Task: estimate the DFT-PBEsol result for BaLa₂O₄ (Cmcm).
Answer: unit-cell edge length a 3.600 Å, cell parameter along the b axis 11.93 Å, lattice parameter c 11.65 Å, density ρ 6.356 g/cm³ and average nearest-neighbor distance ⟨d_NN⟩ 2.421 Å